HSE06 predicts that MnNiO2 (Cmmm) (at 12 GPa) has a largest spin moment on one atom of 4.376 μB.

r2SCAN predicts that Cu2ZnBr4 (P-42m) (remark: without LO-TO splitting) has a top optical phonon of 205 cm⁻¹.

r2SCAN gives RbMgSbCl6 (P312) a density of 2.578 g/cm³, a mean distance to the nearest neighbour of 2.622 Å, a lattice constant a of 6.738 Å, a lattice constant c of 7.277 Å and a mean distance from the Sb site to its 6 nearest neighbours of 2.668 Å.

r2SCAN predicts that CdGaAsSe (R3m) has a calculated band gap of 0.6 eV.

PET-OMat-S (machine-learned potential) gives HfTiNbAu (P4mm) a volume of 19 Å³ per atom.

SevenNet-0 (machine-learned potential) gives CoAg2Cu (P4/mmm) (remark: without LO-TO splitting) a top optical phonon of 177 cm⁻¹.

PBEsol predicts that MgPb2Zn2Se5 (I-4m2) has a lowest optical phonon at the zone centre (negative if imaginary) of -33.29 cm⁻¹.

PBEsol gives Ca2Zn3Se4Te (R3m) a calculated smallest direct gap of 0.596 eV.